{"compound": "Cl + Fe system (two neutral atoms in free space)", "system": "lowest-energy electronic solution found, classical scattering integral over the repulsive part of the pair potential, Cl impact on Fe at rest, energy as E_lab", "method": "scalar-relativistic r2SCAN", "remark": "not checked against measurements", "elastic stopping cross section at 163 eV [eV Å²]": 231, "elastic stopping cross section at 490 eV [eV Å²]": 417, "elastic stopping cross section at 1635 eV [eV Å²]": 720, "elastic stopping cross section at 4904 eV [eV Å²]": 1010}
{"compound": "Tc + Rh system (two neutral atoms in free space)", "system": "lowest-energy electronic solution found, classical scattering integral over the repulsive part of the pair potential, Rh impact on Tc at rest, energy as E_lab", "method": "scalar-relativistic r2SCAN", "remark": "not checked against measurements", "elastic stopping cross section at 205 eV [eV Å²]": 456, "elastic stopping cross section at 615 eV [eV Å²]": 924, "elastic stopping cross section at 2051 eV [eV Å²]": 1830, "elastic stopping cross section at 6153 eV [eV Å²]": 2980}
{"compound": "Ge + Sb system (two neutral atoms in free space)", "system": "lowest-energy electronic solution found, classical scattering integral over the repulsive part of the pair potential, Sb impact on Ge at rest, energy as E_lab", "method": "scalar-relativistic r2SCAN", "remark": "not checked against measurements", "elastic stopping cross section at 268 eV [eV Å²]": 575, "elastic stopping cross section at 803 eV [eV Å²]": 1110, "elastic stopping cross section at 2676 eV [eV Å²]": 2080, "elastic stopping cross section at 8029 eV [eV Å²]": 3260}
{"compound": "F + Pb system (two neutral atoms in free space)", "system": "lowest-energy electronic solution found, classical scattering integral over the repulsive part of the pair potential, F impact on Pb at rest, energy as E_lab", "method": "scalar-relativistic r2SCAN", "remark": "not checked against measurements", "elastic stopping cross section at 109 eV [eV Å²]": 59.1, "elastic stopping cross section at 328 eV [eV Å²]": 108, "elastic stopping cross section at 1092 eV [eV Å²]": 184, "elastic stopping cross section at 3275 eV [eV Å²]": 270}
{"compound": "Rb + Tl system (two neutral atoms in free space)", "system": "lowest-energy electronic solution found, classical scattering integral over the repulsive part of the pair potential, Rb impact on Tl at rest, energy as E_lab", "method": "scalar-relativistic r2SCAN", "remark": "not checked against measurements", "elastic stopping cross section at 142 eV [eV Å²]": 329, "elastic stopping cross section at 425 eV [eV Å²]": 621, "elastic stopping cross section at 1418 eV [eV Å²]": 1180, "elastic stopping cross section at 4255 eV [eV Å²]": 1930}
{"compound": "Mg + Se system (two neutral atoms in free space)", "system": "lowest-energy electronic solution found, classical scattering integral over the repulsive part of the pair potential, Mg impact on Se at rest, energy as E_lab", "method": "scalar-relativistic r2SCAN", "remark": "not checked against measurements", "elastic stopping cross section at 131 eV [eV Å²]": 148, "elastic stopping cross section at 392 eV [eV Å²]": 256, "elastic stopping cross section at 1308 eV [eV Å²]": 426, "elastic stopping cross section at 3923 eV [eV Å²]": 583}
{"compound": "an isolated pair of neutral Be and Hg atoms", "system": "lowest electronic state found, classical scattering by the repulsive part of the potential, Be striking Hg at rest, by laboratory energy", "method": "scalar-relativistic r2SCAN", "remark": "not checked against measurements", "elastic stopping cross section at 104 eV [eV Å²]": 22.6, "elastic stopping cross section at 313 eV [eV Å²]": 37.9, "elastic stopping cross section at 1045 eV [eV Å²]": 57.7, "elastic stopping cross section at 3135 eV [eV Å²]": 76.0}
{"compound": "Si + Pb system (two neutral atoms in free space)", "system": "lowest-energy electronic solution found, classical scattering integral over the repulsive part of the pair potential, Si impact on Pb at rest, energy as E_lab", "method": "scalar-relativistic r2SCAN", "remark": "not checked against measurements", "elastic stopping cross section at 114 eV [eV Å²]": 101, "elastic stopping cross section at 341 eV [eV Å²]": 187, "elastic stopping cross section at 1136 eV [eV Å²]": 333, "elastic stopping cross section at 3407 eV [eV Å²]": 500}